Within SevenNet-l3i5 (machine-learned potential), a (110)-oriented surface of dibismuth tetroxide (BiO2) (C2/c, monoclinic) (film 5.9 angstroms in thickness) is found to have a surface energy of 0.83 J/m².
Within vdW-DF-cx, the (101) surface of Ir2Ni (I4/mmm) (10.4 Å film) is found to have a surface energy of 3.42 J/m².
Within HISS, the In5N2P2Sb (100) surface (I-4m2, tetragonal) (film 7.8 angstroms in thickness) (remark: doubtful: it includes the strain energy of another functional's geometry) is found to have a surface energy of 0.54 J/m².
Within r2SCAN meta-GGA, the FeRhAl2 (110) surface (P4/mmm, tetragonal) (film 6.2 angstroms in thickness) is found to have a surface energy of 1.87 J/m².
Within DFT (PBEsol), the (111) surface of Rb2PdI6 (Fm-3m) (19.1 Å film) is found to have a surface energy of 0.09 J/m².
the TaRuSi (010) surface (P21/m, monoclinic) (film 7.4 angstroms in thickness) was studied in DFT (PBEsol), where its surface energy equals 3.03 J/m².
the PdAuCu3 (001) surface (C2/c, monoclinic) (film 8.7 angstroms in thickness) was studied in r2SCAN meta-GGA, where its surface energy equals 1.35 J/m².
Within DFT (PBEsol), the (010) surface of In2TeMoO8 (Cmmm) (6.9 Å film) is found to have a surface energy of 0.26 J/m².
the Cu2ZnSiS3Te (010) surface (Cm, monoclinic) (film 7.5 angstroms in thickness) was studied in DFT-LDA (remark: doubtful: it includes the strain energy of another functional's geometry), where its surface energy equals 0.73 J/m².
the Ra2TeH2 (101) surface (I4/mmm, tetragonal) (film 8.5 angstroms in thickness) was studied in TPSS (remark: doubtful: it includes the strain energy of another functional's geometry), where its surface energy equals 0.41 J/m².
Within DFT (PBEsol), the (100) surface of CsClF2 (C2/m) (12.5 Å film) is found to have a surface energy of 0.07 J/m².
the CdHg2S2Se (010) surface (Cmc21, orthorhombic) (film 7.3 angstroms in thickness) was studied in r2SCAN meta-GGA, where its surface energy equals 0.23 J/m².
Within DFT (PBEsol), the Mo2PtPd6 (100) surface (C2/m, monoclinic) (film 11.0 angstroms in thickness) is found to have a surface energy of 2.08 J/m².
A (001)-oriented surface of indium orthoniobate (InNbO4) (P2/c, monoclinic) (film 7.7 angstroms in thickness) was studied in MACE-MPA-0 (machine-learned potential), where its surface energy equals 1.11 J/m².
Within HSE12s+SOC, the HfTaB4 (11-20) surface (P6/mmm, hexagonal) (film 9.3 angstroms in thickness) (remark: doubtful: it includes the strain energy of another functional's geometry) is found to have a surface energy of 2.93 J/m².
the Co7Ge3 (100) surface (C2/m, monoclinic) (film 12.0 angstroms in thickness) was studied in DFT (PBEsol), where its surface energy equals 1.76 J/m².